Computed values

[LDA] strontium magnesium phosphide SrMg2P2 [I4/mmm], at the lattice parameters of BaMg2P2: electron effective mass = 0.29 m_0